Computed values

compound & system & method & remark & result \\
\hline
Al adatom on Al-terminated D513 Cu2Al3(0001) & top atoms shifted to the lowest form found in the cut's own cell & r2SCAN + transition-state theory with r2SCAN vibrations & this method missed its lab check on pure metals' adatoms; this form of the face wouldn't be stable in equilibrium & log10 of the defect's own diffusion coefficient in cm²/s at 300 °C -8.6 \\
Al adatom on Al-terminated D513 Ni2Al3(10-10) & ideal cut, lowest-energy termination & RPBE + transition-state theory with r2SCAN vibrations & the same calculation in r2SCAN missed its lab check on pure metals' adatoms & log10 of the defect's own diffusion coefficient in cm²/s at 300 °C (across [010]) -7.4 \\